Computed values

model 4 of a normal C-C bond with 2 extra H atoms near the SiO2/polar 4H-SiC interface (1.1 Å into the 4H-SiC from interface 1, the Si face, (0001), of 4H-SiC against SiO2) was studied in HSE06 (remark: one site in one model; the passivant doesn't stay bonded at the defect; its depth differs with its charge; not checked against measurements), where its binding energy (positive if bound) relative to 2 separate atoms of interstitial H 7.2 Å into the 4H-SiC (Fermi level at the VBM of 4H-SiC) equals 2.44 eV.